{"formula": "Cl–Nb pair (neutral atoms, isolated)", "case": "lowest of the calculated electronic states", "xc": "scalar-relativistic r2SCAN", "highest occupied orbital energy (0.25 Å apart) [eV]": -5.21, "highest occupied orbital energy (0.3 Å apart) [eV]": -5.04, "highest occupied orbital energy (0.35 Å apart) [eV]": -4.73, "highest occupied orbital energy (0.4 Å apart) [eV]": -3.76, "highest occupied orbital energy (0.45 Å apart) [eV]": -3.69, "highest occupied orbital energy (0.5 Å apart) [eV]": -3.74}
{"formula": "H–Ag pair (neutral atoms, isolated)", "case": "lowest of the calculated electronic states", "xc": "scalar-relativistic r2SCAN", "highest occupied orbital energy (0.6 Å apart) [eV]": -5.81, "highest occupied orbital energy (0.7 Å apart) [eV]": -5.83, "highest occupied orbital energy (0.8 Å apart) [eV]": -5.86, "highest occupied orbital energy (0.9 Å apart) [eV]": -5.87, "highest occupied orbital energy (1 Å apart) [eV]": -5.88, "highest occupied orbital energy (1.1 Å apart) [eV]": -5.89}
{"formula": "an isolated pair of neutral Y and Pd atoms", "case": "lowest electronic state found", "xc": "scalar-relativistic r2SCAN", "highest occupied orbital energy (2.2 Å apart) [eV]": -3.45}
{"formula": "Cs–Re pair (neutral atoms, isolated)", "case": "lowest of the calculated electronic states", "xc": "scalar-relativistic r2SCAN", "highest occupied orbital energy (0.9 Å apart) [eV]": -4.91, "highest occupied orbital energy (1 Å apart) [eV]": -4.93, "highest occupied orbital energy (1.1 Å apart) [eV]": -4.92, "highest occupied orbital energy (1.2 Å apart) [eV]": -4.52, "highest occupied orbital energy (1.3 Å apart) [eV]": -5.04, "highest occupied orbital energy (1.4 Å apart) [eV]": -4.37}
{"formula": "isolated system of two neutral yttrium atoms", "case": "lowest of the calculated electronic states", "xc": "scalar-relativistic r2SCAN", "highest occupied orbital energy (2.2 Å apart) [eV]": -2.72, "highest occupied orbital energy (2.4 Å apart) [eV]": -2.72, "highest occupied orbital energy (2.6 Å apart) [eV]": -3.22}
{"formula": "Al–Si pair (neutral atoms, isolated)", "case": "lowest of the calculated electronic states", "xc": "scalar-relativistic r2SCAN", "highest occupied orbital energy (0.9 Å apart) [eV]": -6.57, "highest occupied orbital energy (1 Å apart) [eV]": -6.44, "highest occupied orbital energy (1.1 Å apart) [eV]": -6.27, "highest occupied orbital energy (1.2 Å apart) [eV]": -6.04, "highest occupied orbital energy (1.3 Å apart) [eV]": -6.16, "highest occupied orbital energy (1.4 Å apart) [eV]": -5.85}
{"formula": "Al–Sb pair (neutral atoms, isolated)", "case": "lowest of the calculated electronic states", "xc": "scalar-relativistic r2SCAN", "highest occupied orbital energy (0.2 Å apart) [eV]": -4.02, "highest occupied orbital energy (0.25 Å apart) [eV]": -4.05, "highest occupied orbital energy (0.3 Å apart) [eV]": -6.31, "highest occupied orbital energy (0.35 Å apart) [eV]": -3.08, "highest occupied orbital energy (0.45 Å apart) [eV]": -1.88, "highest occupied orbital energy (0.5 Å apart) [eV]": -2.24}
{"formula": "isolated system of two neutral silicon atoms", "case": "lowest of the calculated electronic states", "xc": "scalar-relativistic r2SCAN", "highest occupied orbital energy (1.5 Å apart) [eV]": -6.40, "highest occupied orbital energy (1.6 Å apart) [eV]": -6.15, "highest occupied orbital energy (1.8 Å apart) [eV]": -5.78, "highest occupied orbital energy (2 Å apart) [eV]": -5.39}
{"formula": "Be–Sc pair (neutral atoms, isolated)", "case": "lowest of the calculated electronic states", "xc": "scalar-relativistic r2SCAN", "highest occupied orbital energy (0.7 Å apart) [eV]": -4.43, "highest occupied orbital energy (0.8 Å apart) [eV]": -4.08, "highest occupied orbital energy (0.9 Å apart) [eV]": -3.99, "highest occupied orbital energy (1 Å apart) [eV]": -4.02, "highest occupied orbital energy (1.1 Å apart) [eV]": -4.08, "highest occupied orbital energy (1.2 Å apart) [eV]": -4.13}
{"formula": "an isolated pair of neutral N and Mg atoms", "case": "lowest electronic state found", "xc": "scalar-relativistic r2SCAN", "highest occupied orbital energy (0.7 Å apart) [eV]": -5.11, "highest occupied orbital energy (0.8 Å apart) [eV]": -5.03, "highest occupied orbital energy (0.9 Å apart) [eV]": -4.99, "highest occupied orbital energy (1 Å apart) [eV]": -4.98, "highest occupied orbital energy (1.1 Å apart) [eV]": -5.12, "highest occupied orbital energy (1.2 Å apart) [eV]": -5.42}
{"formula": "an isolated pair of neutral Cl and Rh atoms", "case": "lowest electronic state found", "xc": "scalar-relativistic r2SCAN", "highest occupied orbital energy (0.25 Å apart) [eV]": -6.10, "highest occupied orbital energy (0.3 Å apart) [eV]": -5.11, "highest occupied orbital energy (0.35 Å apart) [eV]": -5.77, "highest occupied orbital energy (0.4 Å apart) [eV]": -6.59, "highest occupied orbital energy (0.45 Å apart) [eV]": -6.80, "highest occupied orbital energy (0.5 Å apart) [eV]": -6.19}
{"formula": "Kr–Ta pair (neutral atoms, isolated)", "case": "lowest of the calculated electronic states", "xc": "scalar-relativistic r2SCAN", "highest occupied orbital energy (1.4 Å apart) [eV]": -3.38, "highest occupied orbital energy (1.5 Å apart) [eV]": -3.38, "highest occupied orbital energy (1.6 Å apart) [eV]": -3.43, "highest occupied orbital energy (1.8 Å apart) [eV]": -3.61, "highest occupied orbital energy (2 Å apart) [eV]": -3.79, "highest occupied orbital energy (2.2 Å apart) [eV]": -2.93}
{"formula": "Cl–Cr pair (neutral atoms, isolated)", "case": "lowest of the calculated electronic states", "xc": "scalar-relativistic r2SCAN", "highest occupied orbital energy (0.5 Å apart) [eV]": -4.25, "highest occupied orbital energy (0.6 Å apart) [eV]": -5.36, "highest occupied orbital energy (0.7 Å apart) [eV]": -4.99, "highest occupied orbital energy (0.8 Å apart) [eV]": -5.08, "highest occupied orbital energy (0.9 Å apart) [eV]": -4.79, "highest occupied orbital energy (1 Å apart) [eV]": -3.99}
{"formula": "Ba–Lu pair (neutral atoms, isolated)", "case": "lowest of the calculated electronic states", "xc": "scalar-relativistic r2SCAN", "highest occupied orbital energy (1.5 Å apart) [eV]": -3.15, "highest occupied orbital energy (1.6 Å apart) [eV]": -3.15, "highest occupied orbital energy (1.8 Å apart) [eV]": -2.70, "highest occupied orbital energy (2 Å apart) [eV]": -2.39, "highest occupied orbital energy (2.2 Å apart) [eV]": -2.48, "highest occupied orbital energy (2.4 Å apart) [eV]": -2.53}
{"formula": "Ta–W pair (neutral atoms, isolated)", "case": "lowest of the calculated electronic states", "xc": "scalar-relativistic r2SCAN", "highest occupied orbital energy (0.45 Å apart) [eV]": -3.21, "highest occupied orbital energy (0.5 Å apart) [eV]": -2.93, "highest occupied orbital energy (0.6 Å apart) [eV]": -1.74, "highest occupied orbital energy (0.7 Å apart) [eV]": -1.81, "highest occupied orbital energy (0.8 Å apart) [eV]": -2.44, "highest occupied orbital energy (0.9 Å apart) [eV]": -2.69}
{"formula": "isolated system of two neutral tin atoms", "case": "lowest of the calculated electronic states", "xc": "scalar-relativistic r2SCAN", "highest occupied orbital energy (0.8 Å apart) [eV]": -2.04, "highest occupied orbital energy (0.9 Å apart) [eV]": -2.19, "highest occupied orbital energy (1 Å apart) [eV]": -5.18, "highest occupied orbital energy (1.1 Å apart) [eV]": -6.86, "highest occupied orbital energy (1.2 Å apart) [eV]": -6.98, "highest occupied orbital energy (1.3 Å apart) [eV]": -6.63}